Simulation summary

r²SCAN+rVV10 predicts that a bilayer of MoSSe (S-Mo-Se from the bottom) on MoSSe (Se-Mo-S from the bottom) with its upper layer shifted 1/6 of the cell's long diagonal from AbA AcA stacking (sites lettered from the bottom, anions in capitals, AbA BaB is at 1/3) (remark: not checked against measurements) has an energy relative to AbA BaB stacking of 44.41 meV per unit cell and an interlayer spacing between the facing atomic planes of 3.428 Å.